DFT-HSE06 run on Sn3Sb2Se6 (space group P-31m, no. 162), +2.25% shear, axes [11-20] and [0001] finished: electronic DOS in a window of about ±0.4 eV centered on the Fermi energy = 0.096 states/eV per atom
EV93 run on Zr5Cr (space group Cmmm, no. 65) finished: electronic DOS in a window of about ±0.2 eV centered on the Fermi energy = 1.457 states/eV per atom, spin polarization near the Fermi level = -15.15 %, maximum spin magnetic moment on a single atom = 2.631 μ_B